| formula | system | method | remark | ¹⁷O C_Q [MHz] | ηQ |
|---|---|---|---|---|---|
| low-density amorphous InGaZnO4 (4.75 g/cm³) | O atom (neighbours Ga at 1.86 Å (which has 3 O), Zn at 1.88 Å (4 O), In at 2.23 Å (6 O), Zn at 2.31 Å (5 O); 2.87 Å from the defect) at interstitial H (charge -1; as H on metal; nearest metals Ga at 1.6 Å, Zn at 2.4 Å, Ga at 3.3 Å, Zn at 3.4 Å and Zn at 3.5 Å) | LAK on r2SCAN geometries | such values missed their lab check; a learned potential made the glass; usually not the lowest form at this charge | 3.52 | 0.33 |